Computed values

According to r²SCAN, the (112) surface plane of tetragonal B2CRh2Y (I4/mmm) has a surface energy of 1.71 J/m2.
According to r²SCAN, the (001) surface of AgCuZnSiTe4 (I-4) (remark: may be polar) has a surface energy of 0.82 J/m2.
At the r2SCAN+rVV10 level, the (100) surface plane of tetragonal HgLi2Tl (P4/mmm) shows a surface energy of 0.74 J/m2.
At the r²SCAN level, the (010) surface plane of orthorhombic BCo6Ge2 (Amm2) shows a surface energy of 1.40 J/m2.
According to r2SCAN+D4, the (100) surface plane of triclinic iodine trioxide (P-1) has a surface energy of 0.18 J/m2.
According to r²SCAN, the (0001) surface of Li3BiS3 (P-31m) has a surface energy of 0.24 J/m2.
According to r2SCAN+rVV10, the (010) surface of Ag2HgGeTeS3 (Cm) has a surface energy of 0.46 J/m2.
At the r2SCAN+rVV10 level, the (301) surface plane of tetragonal Hg2In4Rb (I4/mmm) shows a surface energy of 0.36 J/m2.
According to r²SCAN, the (10-12) surface plane of trigonal O3RaSr2 (P-3m1) has a surface energy of 0.46 J/m2.
At the r²SCAN level, the (100) surface plane of kesterite AZTS shows a surface energy of 0.54 J/m2.
At the r²SCAN level, the (11-1) surface of Cs3BAsP (Cc) (remark: perhaps lowered by a distortion) shows a surface energy of 0.23 J/m2.
At the r²SCAN level, the (201) surface plane of tetragonal Hg2Sr3 (P4/mbm) shows a surface energy of 0.51 J/m2.
According to r²SCAN, the (321) surface plane of tetragonal Nb8Os (I4/mmm) has a surface energy of 2.64 J/m2.
At the r2SCAN+rVV10 level, the (10-10) surface plane of hexagonal AsBa3P2 (P-62m) shows a surface energy of 0.81 J/m2.
According to r²SCAN, the (110) surface plane of orthorhombic IrMg6 (Cmcm) has a surface energy of 0.88 J/m2.
According to r²SCAN, the (11-20) surface plane of rhombohedral Co2Fe3 (R-3m) has a surface energy of 2.64 J/m2.
According to r²SCAN, the (112) surface plane of tetragonal OSc3Zr (P4/mmm) has a surface energy of 1.34 J/m2.
According to r2SCAN+rVV10, the (100) surface plane of orthorhombic germanium(II) telluride (Pnma) has a surface energy of 0.23 J/m2.
According to r²SCAN, the (110) surface of Ca5Pd6Ge6 (Im-3m) has a surface energy of 1.20 J/m2.
According to r2SCAN+rVV10, the (010) surface plane of monoclinic sodium zinc orthosilicate (Pc) has a surface energy of 0.79 J/m2.
According to r²SCAN, the (10-11) surface plane of ilmenite-type cadmium metagermanate has a surface energy of 0.97 J/m2.
At the r2SCAN+rVV10 level, the (01-18) surface plane of rhombohedral GaPSZn (R3m) shows a surface energy of 0.87 J/m2.
At the r²SCAN level, the (023) surface plane of orthorhombic Hf3Si (Cmcm) shows a surface energy of 2.15 J/m2.
At the r²SCAN level, the (001) surface plane of tetragonal Mo5Ta7 (P4/mmm) shows a surface energy of 2.95 J/m2.
According to r²SCAN, the (11-26) surface plane of rhombohedral Ir3Y (R-3m) has a surface energy of 2.15 J/m2.
According to r2SCAN+rVV10, the (001) surface plane of tetragonal AgAs2In3S2 (P-4m2) has a surface energy of 0.37 J/m2.
At the r²SCAN level, the (10-10) surface plane of rhombohedral Br12NiSc7 (R-3) shows a surface energy of 0.18 J/m2.
According to r²SCAN, the (110) surface of Zn3BeS4 (I-42m) has a surface energy of 0.58 J/m2.
According to r2SCAN+rVV10, the (010) surface plane of orthorhombic GeHfTe4 (Cmc2_1) has a surface energy of 0.19 J/m2.
At the r²SCAN level, the (112) surface plane of tetragonal Ni2Si2Tb (I4/mmm) (no spin) shows a surface energy of 1.82 J/m2.
According to r2SCAN+rVV10, the (110) surface plane of monoclinic C2O6RbSm (C2/c) has a surface energy of 0.62 J/m2.
According to r2SCAN+U, the (111) surface plane of monoclinic NiO6Sr2U (P2_1/c) has a surface energy of 1.09 J/m2.